{"compound": "substitutional B at a lattice site 4.0 Å below the ferromagnetic Ni(111) surface", "method": "RPBE on rescaled rev-vdW-DF2 geometries", "remark": "the same calculation in rev-vdW-DF2 missed its lab check on pure metals", "substitution energy (B taken from gaseous BH3 minus 3/2 H2, Ni returned to ferromagnetic solid Ni) [eV]": -0.02}
{"compound": "Sc in place of one Al atom 4.4 Å below the Al/Ir-terminated IrAl(110) surface", "method": "BEEF-vdW on rescaled rev-vdW-DF2 geometries", "remark": "the same calculation in rev-vdW-DF2 missed its lab check on pure metals", "substitution energy (Sc taken from solid Sc, Al returned to solid Al) [eV]": -0.04}
{"compound": "Al/Ru-terminated RuAl(110) with one Al atom 4.2 Å below the surface replaced by Sb", "method": "BEEF-vdW on rescaled rev-vdW-DF2 geometries", "remark": "the same calculation in rev-vdW-DF2 missed its lab check on pure metals", "substitution energy (Sb taken from gaseous SbH3 minus 3/2 H2, Al returned to solid Al) [eV]": -0.24}
{"compound": "Ir_Si defect in the first atomic layer of Si-terminated t-MoSi₂(112)", "system": "Ir relaxes off the site", "method": "rev-vdW-DF2", "remark": "this method missed its lab check on pure metals; a whole plane shifted sideways, so it may depend on the slab's size", "substitution energy (Ir taken from solid Ir, Si returned to solid Si) [eV]": 1.22, "segregation energy (from the like site 4.4 Å deep, negative if this site is favored) [eV]": -1.41}
{"compound": "Rh_Si in PtSi(011) (Si termination, depth 5.1 Å)", "system": "axes b < a < c", "method": "RPBE on rescaled rev-vdW-DF2 geometries", "remark": "the same calculation in rev-vdW-DF2 missed its lab check on pure metals", "substitution energy (Rh taken from solid Rh, Si returned to solid Si) [eV]": 1.51}
{"compound": "substitutional Ir at a site 3.9 Å below the Pd(100) surface", "method": "BEEF-vdW on rescaled rev-vdW-DF2 geometries", "remark": "the same calculation in rev-vdW-DF2 missed its lab check on pure metals", "substitution energy (Ir taken from solid Ir, Pd returned to solid Pd) [eV]": 0.43}
{"compound": "substitutional Rh at a site 4.6 Å below the Ru(10-10) surface", "method": "r2SCAN+rVV10 on rescaled rev-vdW-DF2 geometries", "remark": "the same calculation in rev-vdW-DF2 missed its lab check on pure metals", "substitution energy (Rh taken from solid Rh, Ru returned to solid Ru) [eV]": -0.06}
{"compound": "substitutional tin on an tungsten site in a-Ta₄₀W₃₅Si₂₅", "system": "mean over sites", "method": "PBEsol on r2SCAN geometries", "remark": "not checked against measurements; a learned potential made the glass; only 2 sites gave a value", "substitution energy (against bulk Sn and bulk W) [eV]": 1.14}
{"compound": "Pd substituting for one Si atom in the outermost atomic layer of Si-terminated TaSi₂(10-12)", "method": "RPBE on rescaled rev-vdW-DF2 geometries", "remark": "the same calculation in rev-vdW-DF2 missed its lab check on pure metals", "substitution energy (Pd taken from solid Pd, Si returned to solid Si) [eV]": 0.82, "segregation energy (from the like site 4.2 Å deep, negative if this site is favored) [eV]": -0.37}
{"compound": "Pd on Ru's site in amorphous Ru72B28", "system": "mean over sites", "method": "r2SCAN", "remark": "not checked against measurements; a learned potential made the glass", "substitution energy (against bulk Pd and bulk Ru) [eV]": 0.37}
{"compound": "RhAl(110) slab with one Nb atom substituted at the Rh site 0.2 Å below its Al/Rh-terminated surface", "method": "r2SCAN+rVV10 on rescaled rev-vdW-DF2 geometries", "remark": "the same calculation in rev-vdW-DF2 missed its lab check on pure metals", "substitution energy (Nb taken from solid Nb, Rh returned to solid Rh) [eV]": 2.50, "segregation energy (from the like site 4.3 Å deep, negative if this site is favored) [eV]": -0.98}
{"compound": "Ag substituting for one N atom in the outermost layer of the TiN(100) surface", "system": "Ag relaxes off the site", "method": "r2SCAN+rVV10 on rescaled rev-vdW-DF2 geometries", "remark": "the same calculation in rev-vdW-DF2 missed its lab check on pure metals", "substitution energy (Ag taken from solid Ag, N returned to gaseous NH3 minus 3/2 H2) [eV]": 2.70, "segregation energy (from the like site 4.3 Å deep, negative if this site is favored) [eV]": -5.89}
{"compound": "Rh_Ta defect at a depth of 0.6 Å in N-terminated ε-TaN(10-11)", "method": "RPBE on rescaled rev-vdW-DF2 geometries", "remark": "the same calculation in rev-vdW-DF2 missed its lab check on pure metals", "substitution energy (Rh taken from solid Rh, Ta returned to solid Ta) [eV]": 1.38}
{"compound": "Ga_Si in ZrSi₂(021) (Si termination, depth 5.3 Å)", "system": "axes c < a < b", "method": "r2SCAN+rVV10 on rescaled rev-vdW-DF2 geometries", "remark": "the same calculation in rev-vdW-DF2 missed its lab check on pure metals", "substitution energy (Ga taken from gaseous GaH3 minus 3/2 H2, Si returned to solid Si) [eV]": -1.35}
{"compound": "single Ge_Si defect in the first atomic layer of Ti₅Si₃(0001) (Si/Ti termination)", "method": "RPBE on rescaled rev-vdW-DF2 geometries", "remark": "the same calculation in rev-vdW-DF2 missed its lab check on pure metals", "substitution energy (Ge taken from solid Ge, Si returned to solid Si) [eV]": -0.15}
{"compound": "substitutional indium on an titanium site in a-Ti₄₇N₃₃O₂₀", "system": "mean over sites", "method": "RPBE on r2SCAN geometries", "remark": "not checked against measurements; a learned potential made the glass", "substitution energy (against bulk In and bulk Ti) [eV]": 5.12}